crystal, system, theory, remark, ⁷¹Ga quadrupolar coupling constant C_Q [MHz]
InGaZnO₄ quenched into the amorphous state at 270 K ps⁻¹, "Ga atom (bonded to 4 O; 3.33 Å from the defect) at interstitial H (charge +1; as a hydroxyl; nearest metals Zn at 2.5 Å, In at 2.8 Å, In at 2.8 Å, Ga at 3.0 Å and In at 3.1 Å)", LAK on r²SCAN geometries, such values missed their lab check; a learned potential made the glass, 18.2